DFT results

Formula; Symmetry; Functional; Remark; NbTe₂–NbS₂ mixing energy (P-3m1 endmembers as reference) [meV per atom]
Nb₄TeS₇; P3m1, No. 156; rSCAN; doubtful: it includes the strain energy of another functional's geometry; 5.075
NbTeS; P2/m; HSEsol; doubtful: it includes the strain energy of another functional's geometry; -11.12